Simulation summary

r2SCAN meta-GGA gives the Hf2AlC MAX phase (10-10) surface a surface formation energy of 1.97 J/m^2.
r2SCAN meta-GGA predicts that trigonal ScZr2N3 (P-3m1) (no spin) has a ρ of 6.30 g/cc, a cohesive energy Ec of 7.00 eV/atom and a D(EF) of 0.258 per eV per atom.
r2SCAN meta-GGA predicts that ScAu (Pm-3m) has a ρ of 10.37 g/cc, a cohesive energy Ec of 4.58 eV/atom and a D(EF) of 0.587 per eV per atom.
r2SCAN meta-GGA predicts that the rhombohedral InSbTe3 (0001) surface (R3m) has a surface formation energy of 0.05 J/m^2.
r2SCAN meta-GGA predicts that the (10-14) surface of Ca7Zr8Sn(BO3)16 (R-3) has a surface formation energy of 0.91 J/m^2.
r²SCAN+rVV10 predicts that orthorhombic LuNiO3 (Pnma) has a ρ of 9.26 g/cc, an energy relative to competing phases of -41 meV per atom and a cohesive energy Ec of 6.18 eV/atom.
r2SCAN meta-GGA predicts that monoclinic K2TlGdI6 (C2) has a bulk elastic modulus of 7 GPa.
r2SCAN meta-GGA predicts that tetragonal Sc2RuHg (P4/mmm) has a V/N of 18.9 Å³ per atom.
r²SCAN+rVV10 predicts that the tetragonal Y2Sc2O (111) surface (P4/mmm) has a surface formation energy of 1.36 J/m^2.
r²SCAN, against HSE06's band edges predicts that Cr on In's site in zinc-blende InP (F-43m) has a donor ionisation energy (EC − ED) of 0.91 eV, an acceptor CTL w.r.t. VBM of 1.07 eV and an ionization energy of the deepest defect level, measured from the nearer band edge of 0.44 eV.
HSE06+D3 gives tetragonal AgCuInAlTe4 (I-4) a magnetic moment per atom of 0.00 μB/atom.
r2SCAN meta-GGA gives the triclinic HfWO4 (1-10) surface (P-1) a surface formation energy of 1.59 J/m^2.
a hydrogen-like model (on r²SCAN+rVV10's band mass) gives the Br_Se defect in monoclinic Mg2CdSe3 (Cc) (remark: a hydrogen-like estimate) a deepest defect energy level above the VBM or below the CBM, whichever is closer (DFT-HSE06) of 0.05 eV and an impurity donor depth below the bottom of the conduction band with the HSE06 hybrid functional of 0.05 eV.
r2SCAN meta-GGA predicts that the orthorhombic TiCo2B4 (112) surface (Immm) has a *H2O adsorption energy ΔE from r2SCAN of -0.89 eV, a *NH3 adsorption energy ΔE from r2SCAN of -1.22 eV and an E_ads(H2O) − E_ads(NH3) (r2SCAN) of 0.331 eV.
HSEsol predicts that monoclinic In15MoTe8S16 (Cm) has a computed band gap Eg of 1.53 eV.
r²SCAN+rVV10 gives monoclinic NaCu(CO3)(SO4) (P21) an E_form of -1.36 eV/atom.
HSE06 hybrid DFT predicts that orthorhombic CuHgInTe3 (C2221) has a computed direct gap Eg^dir of 0.65 eV.
r²SCAN+rVV10 predicts that tetragonal ZrVZn (I4/mmm) has a bulk elastic modulus of 113 GPa.
r²SCAN+rVV10 predicts that tetragonal Ba2HfTiO6 (P4mm) has an E_form of -3.61 eV/atom.
r2SCAN meta-GGA gives the cubic Y4GaSe3 (100) surface (Pm-3m) a surface formation energy of 0.69 J/m^2.
r2SCAN meta-GGA gives orthorhombic ZrTa2N4 (Cmcm) a magnetic moment per atom of 0.00 μB/atom.
r2SCAN meta-GGA gives the monoclinic Er3OS2F3 (010) surface (Cc) (remark: 4f levels left out) an ionization potential (IP) of 6.74 eV.
r2SCAN meta-GGA predicts that the tetragonal Sc2Au2Sn (100) surface (P4/mbm) has a workfunction of 4.38 eV.
the study of a defect (r²SCAN, against HSE06's band edges) predicts that the F_i defect in MgO has an E_form (mid-gap Fermi level, growth conditions favoring the defect) of 4.77 eV and a formation energy of the interstitial with the Fermi level at midgap, referenced to the pure element of 1.44 eV.